Simulation summary

[r2SCAN+rVV10] In3SnO6 (#206): ρ = 6.99 g/cm3, formation energy with respect to competing phases = 80 meV/atom, cohesive energy (E_coh) = 4.64 eV/atom, density of states at the Fermi level = 0.08 per eV per atom
[r²SCAN] Fe2Al2SiTe2 (#11): ρ = 5.20 g/cm3, formation energy with respect to competing phases = 111 meV/atom, cohesive energy (E_coh) = 3.98 eV/atom, density of states at the Fermi level = 0.20 per eV per atom